Calculated properties

| Crystal | Case | Functional | Remark | Result |
|---|---|---|---|---|
| wurtzite CoO(0001) with 5.7 bridging OH per nm² (a model of cobalt's native oxide) | bis(ethylcyclopentadienyl)ruthenium adsorbed on a full inhibitor layer of butylphosphonic acid (bound by BuPO3H2 → PC4H10O3* + H*; 2.8 per nm²), less one molecule per cell,, 1.40 nm² cell | rev-vdW-DF2//r2SCAN+rVV10 | not checked against measurements; this method nearly closes the oxide's gap | molecular adsorption energy (negative if bound) -0.96 eV |
| clean ruthenium (10-10) surface | bis(ethylcyclopentadienyl)ruthenium adsorbed, 0.92 nm² cell | transition-state theory on r2SCAN+rVV10 | crowded by its periodic images; its electronic state is in doubt; r2SCAN+rVV10's magnetism here may be an artefact; the adsorbed molecule has a nearly broken bond | molecular desorption activation energy from the local Arrhenius slope at 250 °C 3.95 eV; lg(A/s⁻¹) for desorption of the undissociated molecule, T = 250 °C 17.8; base-10 logarithm of the rate constant for desorption of the intact molecule in s⁻¹ at 150 °C -29.3; base-10 logarithm of the rate constant for desorption of the intact molecule in s⁻¹ at 250 °C -20.2; base-10 logarithm of the rate constant for desorption of the intact molecule in s⁻¹ at 350 °C -14.2; base-10 logarithm of the rate constant for desorption of the intact molecule in s⁻¹ at 450 °C -9.8 |
| a-HfO2 with a surface OH coverage of 6.7 per nm² | reaction [C3H4F3S]* + Hf(NMe2)4 → NMe2* + [C3H4F3S]Hf(NMe2)3 (Hf(NMe2)4 = tetrakis(dimethylamido)hafnium) at a full inhibitor layer of CF3C2H4SH (bound by CF3C2H4SH + OH* → C3H4SF3* + H2O; 3.3 per nm²), 1.19 nm² cell | ωB97M-V//r2SCAN+rVV10 | not checked against measurements; one patch of a glass that a learned potential made | adsorbed-product state energy with respect to the isolated reactants -0.83 eV; reaction energy between isolated reactants and isolated products 0.06 eV |
| bare Cu(111) | reaction Ru(dmpd)2 → C14H21Ru* + H* (by C-H scission; Ru(dmpd)2 = bis(2,4-dimethylpentadienyl)ruthenium) at a full inhibitor layer of butanethiol (bound by BuSH → C4H9S* + ½ H2; 6.1 per nm²), less one molecule per cell,, 1.48 nm² cell | optB88-vdW//r2SCAN+rVV10 | not checked against measurements; a higher saddle may lie on the way; a surface atom is drawn up, over an unknown barrier; an unconfirmed saddle | saddle-point energy relative to the isolated reactants 2.74 eV; activation energy from the adsorbed state 3.56 eV; shift of the transition-state energy by the inhibitor, inhibited less uninhibited surface, each at its best site 2.37 eV |
| hydroxylated wurtzite ZnO(0001), with 5.6 bridging OH per nm² | reaction Mo(CO)6 → Mo(CO)5* + CO, 1.08 nm² cell | r2SCAN+rVV10 | the polar slab has an unscreened field | Mo–O bond length of the newly formed bond in the product 2.24 Å |
| bare W(110) | reaction AlEt3 → C6H14Al* + H* (by C-H scission; AlEt3 = triethylaluminium) at a full inhibitor layer of aniline (bound by aniline → C6H6N* + ½ H2; 2.7 per nm²), 1.48 nm² cell | optB88-vdW//r2SCAN+rVV10 | not checked against measurements; the inhibitors move aside, over an unknown barrier | adsorbed-product state energy with respect to the isolated reactants -0.76 eV |
| hydroxylated hexagonal La2O3(0001) (10.0 OH/nm²) | reaction [C4H9S]* + Ru(tmm)(CO)3 → [C4H9S]Ru(tmm)(CO)2* + CO (Ru(tmm)(CO)3 = tricarbonyl(trimethylenemethane)ruthenium) at a full inhibitor layer of butanethiol (bound by BuSH + OH* → C4H9S* + H2O; 5.8 per nm²), less one molecule per cell,, 1.20 nm² cell, gas at 10 Pa | transition-state theory on r2SCAN+rVV10 | not checked against measurements; a higher saddle may lie on the way; a spectator ligand has slipped on or left its metal; an unconfirmed saddle; other bonds change too; the slab has a lower form; the surface has many forms, and lower ones may exist; with estimated vibrations | log10 of net reaction events per site per second at 150 °C, disregarding competing reactions -33.7; log10 of net reaction events per site per second at 250 °C, disregarding competing reactions -27.5; log10 of net reaction events per site per second at 350 °C, disregarding competing reactions -23.3 |
| a-Al2O3 with a surface OH coverage of 7.2 per nm² | MoCl5 adsorbed on a full inhibitor layer of octylphosphonic acid (bound by OctPO3H2 → OctPO3H2*; 4.5 per nm²), less one molecule per cell,, 1.11 nm² cell | HSE06-D3(BJ)//r2SCAN+rVV10 | not checked against measurements; one patch of a glass that a learned potential made; the reference layer relaxed to a lower form; the slab has a lower form | molecular adsorption energy (negative if bound) -1.11 eV |
| clean cobalt (0001) surface | reaction CoCp(CO)2 → Co(CO)2* + C5H5* (CoCp(CO)2 = dicarbonyl(cyclopentadienyl)cobalt) at a full inhibitor layer of aniline (bound by aniline → C6H6N* + ½ H2; 2.0 per nm²), less one molecule per cell,, 1.47 nm² cell, gas at 10 Pa | transition-state theory on rev-vdW-DF2//r2SCAN+rVV10 | not checked against measurements; from a constrained structure, not a true saddle; other bonds change too; with estimated vibrations | log10 of the surface reaction rate constant relative to the adsorbed state, k in s⁻¹, T = 250 °C -0.2 |
| bare c-TaN(100) (distorted) | tricarbonyl(1,3-cyclohexadiene)ruthenium adsorbed, 1.54 nm² cell | optB88-vdW//r2SCAN+rVV10 | not checked against measurements; a structure isn't fully relaxed; its electronic state is in doubt; the ideal slab's distortion is peculiar to this cell | molecular adsorption energy (negative if bound) -2.90 eV |
| bare Mo(110) | H2 adsorbed on a full inhibitor layer of N,N-dimethylaniline (bound by PhNMe2 → C8H10N* + ½ H2; 2.0 per nm²), 1.54 nm² cell, gas at 10 Pa | transition-state theory on optB88-vdW//r2SCAN+rVV10 | r2SCAN+rVV10 missed its lab check on layers' densities and losses | log10(θ) at adsorption-desorption equilibrium for the intact molecule, 250 °C, reactions ignored -7.0 |
| OH-terminated a-MoO3 (4.1 OH/nm²) as a model for molybdenum native oxide | bis(cyclopentadienyl)ruthenium adsorbed, 1.46 nm² cell, gas at 10 Pa | transition-state theory on rev-vdW-DF2//r2SCAN+rVV10 | not checked against measurements; a structure isn't fully relaxed; an electron probably moves on adsorption; one patch of a glass that a learned potential made; the adsorbed molecule is an ion | log10(θ) at adsorption-desorption equilibrium for the intact molecule, 250 °C, reactions ignored -4.7 |
| Si0.5Ge0.5(100), with OH on each dimer's Si and H on its Ge, on alternate sides of the row versus amorphous SiO2 with 4.1 OH per nm² | initial uptake of HfCl4 with no inhibitor, precursor at 10 Pa | transition-state theory on optB88-vdW//r2SCAN+rVV10 (no better than guessing on published processes) | r2SCAN+rVV10 missed its lab check on sticking probabilities; first steps on ideal surfaces, not a film's selectivity; one patch of a glass that a learned potential made; the slab has a lower form; this approach missed its lab check on selectivity | log10 of the uptake rate on hydroxylated SiGe over that on SiO2 at 150 °C 0.0; log10 of the uptake rate on hydroxylated SiGe over that on SiO2 at 250 °C 0.0; log10 of the uptake rate on hydroxylated SiGe over that on SiO2 at 350 °C -0.2 |
| amorphous Si3N4 surface with 4.3 NH2 nm⁻² and 4.3 NH nm⁻² | reaction N-H* + Ru(tmm)(CO)3 → N-Ru(CO)3(tmm·H)* (Ru(tmm)(CO)3 = tricarbonyl(trimethylenemethane)ruthenium) at a full inhibitor layer of phenol (bound by phenol → C6H5O* + H*; 1.7 per nm²), 1.16 nm² cell | ωB97M-V//r2SCAN+rVV10 | not checked against measurements; its edge-sharing tetrahedra may be unusually reactive; one patch of a glass that a learned potential made; the slab has a lower form | adsorbed-product state energy with respect to the isolated reactants 0.23 eV |
| amorphous Si2N2O with 1.7 NH2, 3.4 OH and 3.4 NH per nm² | reaction O-H* + Ru(dmbd)(CO)3 → O-Ru(CO)3(dmbd·H)* (Ru(dmbd)(CO)3 = tricarbonyl(2,3-dimethylbutadiene)ruthenium), 1.18 nm² cell | rev-vdW-DF2//r2SCAN+rVV10 | r2SCAN+rVV10 missed its lab check on barriers; its edge-sharing tetrahedra may be unusually reactive; one patch of a glass that a learned potential made; the slab has a lower form | activation energy from the adsorbed state 2.11 eV; saddle-point energy relative to the isolated reactants 1.41 eV |
| α-cristobalite SiO2(101) (Si-H coverage 4.9 nm⁻²) | reaction Si-H* + Hf(NEtMe)4 → Si-Hf(NEtMe)3* + HNEtMe (Hf(NEtMe)4 = tetrakis(ethylmethylamido)hafnium), 1.63 nm² cell, gas at 10 Pa | transition-state theory on HSE06-D3(BJ)//r2SCAN+rVV10 | r2SCAN+rVV10 missed its lab check on sticking probabilities; with estimated vibrations | log10 of the surface reaction rate constant relative to the adsorbed state, k in s⁻¹, T = 250 °C -4.0 |
| GaN(0001) with 0.75 ML OH + 0.25 ML H2O on the surface Ga atoms | reaction O-H* + MoO2Cl2 → O-MoOCl2(OH)*, 1.05 nm² cell | ωB97M-V//r2SCAN+rVV10 | not checked against measurements; other bonds change too; the polar slab has an unscreened field; the slab has a lower form | adsorbed-product state energy with respect to the isolated reactants -0.78 eV |
| AlN(0001), with NH2 on three in four of the top Al atoms and NH3 on the rest, carrying the product of N-H* + Ru(acac)3 → N-Ru(acac)2* + Hacac | reaction Ru(acac)2* + H2 → RuH(acac)* + Hacac, 1.00 nm² cell, gas at 10 Pa | transition-state theory on HSE06-D3(BJ)//r2SCAN+rVV10 | not checked against measurements; a lower path may exist; the polar slab has an unscreened field; the precursor's own reaction is doubtful | log10 of net reaction events per site per second at 150 °C, disregarding competing reactions -9.2; log10 of net reaction events per site per second at 250 °C, disregarding competing reactions -7.0; log10 of net reaction events per site per second at 350 °C, disregarding competing reactions -5.5; log10 of net reaction events per site per second at 450 °C, disregarding competing reactions -4.5 |